DFT results

Li₂CaHf₂N₄ [R3̄m]
functional: r²SCAN
bulk elastic modulus: 161 GPa

ordered WSe₁.₅S₀.₅ [Pnma]
functional: r²SCAN
bulk elastic modulus: 38 GPa

BaPd2Hg2 [I4/mmm]
functional: r²SCAN
bulk elastic modulus: 64 GPa

Y5AgZnBi [Fmmm]
functional: r²SCAN
bulk elastic modulus: 59 GPa

Fe₃Ni₁₈Al₂B₆ [R3̄m]
functional: r²SCAN
bulk elastic modulus: 229 GPa

PbBiMn2AlO8 [C2/m]
functional: r2SCAN+U+rVV10
bulk elastic modulus: 96 GPa

SrY2ZrN4 [Cmmm]
functional: r²SCAN
bulk elastic modulus: 167 GPa

ordered CaSe₀.₅S₀.₅ [R3m]
functional: r2SCAN+rVV10
bulk elastic modulus: 58 GPa

Cu₂NiO₄ [C2/m]
functional: r²SCAN
bulk elastic modulus: 115 GPa

CoNi₂B₃ [Cmcm]
functional: r²SCAN
bulk elastic modulus: 285 GPa

ZnInSnN₃ [Cc]
functional: r2SCAN+rVV10
bulk elastic modulus: 150 GPa

InSbO₂F₄ [P2₁/c]
functional: r2SCAN+rVV10
bulk elastic modulus: 65 GPa